Simulation summary

DFT-r2SCAN run on Ra4ZrO6 [R-3c] finished: formation energy = -2.94 eV/atom
DFT-HSE06 run on CdAl4As4Se [R3m] finished: net magnetic moment = 0.00 μB/atom
r2SCAN+rVV10 run on Pd5Se8 [F-43m] finished: formation energy = -0.29 eV/atom
DD-r2SCANH with spin-orbit coupling run on AgCd2GaTe4 [I-42m] finished: excess of the least direct gap over the band gap by DD-r2SCANH = 0.00 eV
r2SCAN0 run on Ba3In4O9 [R32] (remark: without LO-TO splitting) finished: highest zone-center phonon frequency = 714 cm-1
DFT-HSE06 run on CaMoO4 [C2/m] finished: electronic permittivity = 2.80, lowest optical vibration at Γ = 24 cm⁻¹, highest vibration at Γ, with the longitudinal shift = 1023 cm⁻¹
Boltzmann equation in the hybrid HSE06 run on Sc3MoN4 [P2/c] (remark: without scattering by spins) finished: ratio of the best direction's lattice thermal conductivity to the worst's at 300 K by the Boltzmann equation in HSE06 = 1.37, lattice thermal conductivity in its worst direction at 300 K by the Boltzmann equation in HSE06 = 10.10 W/(m K), mean lattice thermal conductivity at 300 K by the Boltzmann equation in HSE06 = 12.01 W/(m K), mean lattice thermal conductivity in HSE06 at 300 K in grains of 50 nm = 6.3 W/(m K)
DFT-r2SCAN run on Lu2S3 [R-3c] finished: mean linear thermal expansion at 300 K in the full quasi-harmonic approximation by r2SCAN = 6.8 10⁻⁶/K, share of the positive part of the expansion at 300 K that modes with a negative Grüneisen parameter cancel, by r2SCAN = 4 %
DFT-r2SCAN run on SrRh2B2 [I4/mmm] finished: root-mean-square Fermi velocity = 5.21 10⁵ m/s, plasma frequency along a = 2.58 eV, plasma frequency along b = 2.58 eV, plasma frequency along c = 1.78 eV
DFT-HSE06 run on AgZnGaSe3 [Cm] finished: complexity factor of the electrons in HSE06 = 0.9, electron mass in HSE06, in the lightest direction = 0.11 mₑ, electron mass in HSE06, in the heaviest direction = 0.15 mₑ, least vertical distance from the electrons' band to the next, near its edge, in HSE06 = 1.93 eV, assured complexity factor of the electrons in HSE06 = 0.9, assured density-of-states mass of the electrons in HSE06 = 0.13 mₑ
DFT-r2SCAN run on ZnAlAsS [R3m] finished: shear modulus = 40 GPa, Young's modulus = 102 GPa
DFT-r2SCAN run on NiAs-type ScTe, wavelength: 633, thickness: 10 finished: contrast of the reflectance between polarisations at 633 nm = 11 points
DFT-r2SCAN run on Mn3Si [I-4] finished: net magnetic moment = 0.00 μB/atom
Boltzmann equation in r2SCAN run on chalcopyrite LiAlTe2 finished: share of the lattice thermal conductivity that is tunnelling between modes at 300 K by the Boltzmann equation in r2SCAN = 1.32 %, ratio of the best direction's lattice thermal conductivity to the worst's at 300 K by the Boltzmann equation in r2SCAN = 1.34, lattice thermal conductivity in its worst direction at 300 K by the Boltzmann equation in r2SCAN = 6.39 W/(m K), mean width of the phonons, as a share of their frequency, at 300 K by the Boltzmann equation in r2SCAN = 1.13 %, mean lattice thermal conductivity at 300 K by the Boltzmann equation in r2SCAN = 7.12 W/(m K)
DFT-r2SCAN run on Mg6N3I2Br [P-3m1] finished: bulk modulus = 75 GPa
DFT-r2SCAN run on YIr2B2C [I4/mmm], (1 1 0) surface finished: work function = 4.06 eV
DFT-HSE06 run on CaGa2SnAs4 [I-42m] finished: calculated least direct gap = 0.91 eV
DFT-HSE06 run on Tl3AsO4 [P63] finished: calculated band gap = 3.21 eV
r2SCAN+U run on Ca4FeAl5Si6O24(OH)2 [Pm] finished: largest longitudinal piezoelectric strain coefficient = 3.1 pC/N, largest longitudinal piezoelectric stress coefficient = 0.31 C/m², largest transverse coefficient e31,f of a clamped film = 0.39 C/m², hydrostatic piezoelectric coefficient = 0.4 pC/N, largest piezoelectric shear coefficient = 7.1 pC/N
DD-RSH-CAM with spin-orbit coupling run on SrSiTeO6 [P312] finished: calculated excess of the least direct gap over the band gap by DD-RSH-CAM = 0.13 eV
DFT-r2SCAN run on FeNbTe3 [P21/m], spin-restricted finished: volume = 26.7 Å³/atom
r2SCAN+rVV10 run on defect chalcopyrite HgIn2Te4 [I-4] finished: net magnetic moment = 0.00 μB/atom
DFT-r2SCAN run on YPt2 [Fd-3m] finished: density = 14.23 g/cm³, energy above competing phases = 45 meV/atom, cohesive energy = 6.33 eV/atom, states at Fermi level = 0.45 per eV per atom
DFT-r2SCAN run on TiNi6Ga [P4/mmm], (1 1 1) surface finished: work function = 4.37 eV
DFT-r2SCAN run on Li5NbO5 [C2/m] finished: formation energy = -2.46 eV/atom
Boltzmann equation in the hybrid HSE06 run on CaSiTeO6 [P312] finished: share of the lattice thermal conductivity that is tunnelling between modes at 300 K by the Boltzmann equation in HSE06 = 1.15 %, ratio of the best direction's lattice thermal conductivity to the worst's at 300 K by the Boltzmann equation in HSE06 = 2.98, lattice thermal conductivity in HSE06 at 300 K in the worst direction = 5.96 W/(m K), mean width of the phonons, as a share of their frequency, at 300 K by the Boltzmann equation in HSE06 = 0.86 %, mean lattice thermal conductivity at 300 K by the Boltzmann equation in HSE06 = 13.83 W/(m K)
DFT-r2SCAN run on infinite-layer BaCuO2, (1 0 1) surface finished: surface energy = 0.75 J/m2
r2SCAN+rVV10 run on In7AlAs8 [F-43m] finished: density = 5.42 g/cm³, energy above competing phases = 8 meV/atom, cohesive energy = 3.31 eV/atom
phonons alone in r2SCAN, at 300 K run on La2Cu5Ge3 [P4mm], spin-orbit: if heavy finished: phonon-limited resistivity at 300 K in r2SCAN, with any correction for spin-orbit coupling = 27.85 μΩ cm, mean free path of electrons at 300 K in r2SCAN, with any correction for spin-orbit coupling = 6.1 nm
r2SCAN+DMFT at 600 K with no U on the anions run on NaMnAs [P4/nmm], double counting: following, bands: r2scan, kelvin: 600, wavelength: 5000 finished: reflectance at 5000 nm by DMFT = 24 %, absorption coefficient at 5000 nm by DMFT = 0.0 per μm, photon energy at which an insulator's absorption reaches 5 per μm by DMFT = 1.5 eV, solar absorptance of an insulator's 200 nm film by DMFT = 69 %
DFT-r2SCAN run on DyCo3Si2 [P6/mmm] finished: shear modulus = 121 GPa, Young's modulus = 298 GPa
DFT-r2SCAN run on YZn5 [P6/mmm] finished: phonon-limited resistivity at 300 K along the best direction = 12.07 μΩ cm